compound & space group & case & functional & remark & result \\
\hline
monoclinic Pd6Pt2Nb & C2/m & - & r²SCAN+D3(BJ) & - & N(E) within ~0.2 eV of E_F 0.775 states/eV per atom \\
monoclinic Mg5CaSe6 & C2/m & neutral missing Mg atom (VMg) (site 3 of 3), periodic cell with 36 atoms & BEEF-vdW & doubtful: the moment doesn't fit the electron count, so bands are partly filled on this k-mesh & total spin moment m_s of the cell 0.721 μ_B; largest atomic spin magnetic moment 0.068 μ_B \\
CoPt3Ni2 & Cmmm & - & GAM & - & N(E) within ~0.4 eV of E_F 1.192 states/eV per atom; degree of spin polarisation around E_F -64.59 %; largest atomic spin magnetic moment 2.092 μ_B \\
IrSr2O3 & - & (100) thin film, thickness ≈ 7 Å, indices referred to the ordered cell, Cu substituted for the outermost Ir & optB88-vdW & doubtful & work function Φ 1.1 eV \\